With SCAN0, we obtain for Li2HgSiS3Se (space group P1) (remark: doubtful: it includes the strain energy of another functional's geometry) an energy difference ΔE with respect to the Cm arrangement having 67% dissimilar-atom pairs of -3.978 meV/atom. With HSEsol, we obtain for Fe3Co6Ni2Pd4 (space group Cm) (Cm order with 33% unlike pairs) (remark: doubtful: it includes the strain energy of another functional's geometry) an energy difference ΔE with respect to the Cm arrangement having 67% dissimilar-atom pairs of 25.61 meV/atom.